According to r²SCAN, InHf5 (P-62m) has a V/N of 22.0 Å^3/atom.
At the PBEsol level, Nb3WC4 (P-6m2) shows a basal-plane resistivity due to electron-phonon scattering at 300 K of 38.70 uOhm cm, a phonon resistivity ρph parallel to c at T = 300 K of 41.05 uOhm cm, an electron-phonon interaction constant lambda of 0.976 and an electron mean free path at 300 K of 2.326 nm.
According to rVV10, Pt2HfS2Se4 (Cm) has a V/N of 22.5 Å^3/atom.
At the PBEsol level, ZnFeP2O7 (P1) shows a minimum optical phonon frequency ω_min at the Γ point (imaginary modes negative) of 77.75 cm-1.
According to r²SCAN, NiTiGe (Pnma) has a formation enthalpy of -0.71 eV atom⁻¹.
According to SevenNet-0 (machine-learned potential), InTlCl3 (R3) (under biaxial strain of +1.5% in the (0001) plane) has a V/N of 33.4 Å^3/atom.
According to SevenNet-0 (machine-learned potential), Cd6S5Se (P31m) has a V/N of 26.8 Å^3/atom.
According to r²SCAN, Pb5SSe2Te2 (R-3m) has a mh* (harmonic average over directions) of 0.157 m_e.
According to LDA, BeMgGe2P4 (I-4) has a computed min. direct gap of 1.311 eV.
At the PBEsol level, rock-salt MgSe (Fm-3m) (-3% [111] uniaxial strain, lateral dimensions fixed) shows an energy difference ΔE with respect to the unstrained lattice of 8.135 meV/atom and a σ (uniaxial, tension positive) of -3.850 GPa.
According to PET-OMAD-S (machine-learned potential), BaCd2PtSi (I4mm) has a minimum optical phonon frequency ω_min at the Γ point (imaginary modes negative) of 76.33 cm-1.
At the r2SCAN+SOC level, ordered Hf0.5Zr1.5Zn (P4mm) shows a formation enthalpy of -0.20 eV atom⁻¹.